First-principles data

Q: What does r2SCAN+rVV10 give for bis(N,N'-diisopropylacetamidinato)cobalt adsorbed on clean TiN(100) surface (surface cell area 1.78 nm²) (remark: the adsorbed molecule has a nearly broken bond)?
A: The minimum Co(molecule)–N(surface) distance is 1.92 angstrom, the minimum N(molecule)–Ti(surface) distance is 2.19 angstrom, the percentage elongation of the most stretched Co-N bond of the adsorbate is 33 % and the net QTAIM (Bader) charge of the adsorbed species is -0.57 e.